First-principles data

| Formula | Method | Remark | ΔE_ads from the free atom (negative = exothermic) [eV] |
|---|---|---|---|
| one adsorbed Re atom on an Rh(111) substrate | r²SCAN+rVV10 | this method missed its lab check on metal adatoms; the slab's magnetism may be an artefact | -5.197 |
| isolated W adatom on Cu(110) under 3% biaxial tensile strain | RPBE | the same calculation in r2SCAN+rVV10 missed its lab check on metal adatoms; the adatom is metastable, as it's lower once it enters or rearranges the surface; functionals disagree on its spin | -3.598 |
| one adsorbed Cr atom on an Ir(100) substrate | PBEsol | the same calculation in r2SCAN+rVV10 missed its lab check on metal adatoms; functionals disagree on its spin | -4.667 |
| one adsorbed Sn atom on an Au(111) substrate | RPBE | the same calculation in r2SCAN+rVV10 missed its lab check on metal adatoms | -2.977 |
| one adsorbed Ge atom on an Mo(211) substrate | RPBE | not checked against measurements | -4.895 |
| a single Ta adatom on bare GaN(10-10) | r²SCAN+rVV10 | this method missed its lab check on metal adatoms; the adatom is metastable, as it's lower once it enters or rearranges the surface | -6.119 |
| a single H adatom on Ag(110) | PBEsol | not checked against measurements | -2.264 |